Task: estimate the PET-OMat-S (machine-learned potential) result for tetragonal Ba2 Fe1 Ge3 Ir4 (P-4m2) (remark: without LO-TO splitting).
Answer: highest Γ-point phonon frequency 214 cm⁻¹